First-principles data

compound & symmetry & lab value & functional & ΔE_f [eV atom⁻¹] \\
\hline
tetragonal CSrTi & P4/nmm & - & r²SCAN & -0.23 \\
orthorhombic Fe2O3 & Pmma & Fe2O3 (haematite, R-3c): formation enthalpy = -824.2 kJ/mol (298.15 K) & r2SCAN+U & -1.62 \\
monoclinic Te7Ti3 & P2_1/m & - & r2SCAN+rVV10 & -0.72 \\
monoclinic BiO7RuTa & C2 & - & r2SCAN+rVV10 & -1.69 \\
Bi2SiTe5 & P2/m & - & r2SCAN+rVV10 & -0.15 \\
monoclinic CFGaO3 & P2_1/c & - & r2SCAN+rVV10 & -1.94 \\
rhombohedral AlO3V & R-3 & - & r²SCAN & -2.95 \\
orthorhombic AgCrO4V & Pmma & - & r2SCAN+U & -1.96 \\